Simulation summary

compound	space group	case	theory	result
Lu<sub>8</sub>Hf<sub>3</sub>Se<sub>18</sub>	C2/m, monoclinic	-	r²SCAN+D4	bulk modulus B 41 GPa
LiCrSiO<sub>4</sub>	Pnma, orthorhombic	-	HSE06	heat of formation -2.6 eV per atom
SiTe<sub>2</sub>	I-43m, cubic	(1 1 1) surface	r²SCAN	specific surface energy 0.3 J/m2
Cs<sub>5</sub>K<sub>24</sub>	I-43m, cubic	-	r²SCAN	rigidity modulus 1 GPa; elastic modulus 3 GPa
chalcopyrite MgSiN2	I-42d	-	r²SCAN	average volume per atom 11 Å3/atom
BiHf<sub>3</sub>N<sub>2</sub>	P6<sub>3</sub>/mmc, hexagonal	-	r²SCAN	ρ<sub>calc</sub> 13.77 g/cm^3; E<sub>compound</sub> − E<sub>competing</sub> phases 204 meV per atom; atomization energy per atom 6.32 eV per atom; D(E<sub>F</sub>) 0.28 per eV per atom
SrCuSbSeS<sub>2</sub>	Pmn2<sub>1</sub>, orthorhombic	-	r²SCAN+rVV10	bulk modulus B 35 GPa
Fe<sub>3</sub>Ga<sub>2</sub>	P4/mmm, tetragonal	-	r²SCAN	average volume per atom 13 Å3/atom
TcBe8Hg30PbSe40	P1	-	r²SCAN+rVV10	average volume per atom 26 Å3/atom
LiTiTa<sub>2</sub>N<sub>4</sub>	P-3m1, trigonal	-	r²SCAN	average volume per atom 10 Å3/atom
KNa<sub>3</sub>	P6<sub>3</sub>/mmc, hexagonal	-	r²SCAN	heat of formation 0.0 eV per atom
CaPd<sub>3</sub>Se<sub>4</sub>	Pm-3n, cubic	(1 0 0) surface	r²SCAN	specific surface energy 0.6 J/m2
Na<sub>4</sub>Ni<sub>5</sub>Nb<sub>2</sub>O<sub>12</sub>	P2, monoclinic	-	r²SCAN+U	total magnetic moment per atom 0.0 μB per atom
NaAgAu2Ti2O6	C2/m	-	r²SCAN	rigidity modulus 47 GPa; elastic modulus 125 GPa
BeAl<sub>2</sub>SnAs<sub>4</sub>	I-42m, tetragonal	-	r²SCAN+rVV10	heat of formation -0.4 eV per atom
Ag<sub>6</sub>(TeO<sub>6</sub>)(O<sub>2</sub>)	R-3, rhombohedral	neutral O monovacancy (V<sub>O</sub>)	r²SCAN	M<sub>tot</sub>(with vacancy) − M<sub>tot</sub>(pristine) 0.03 μ_B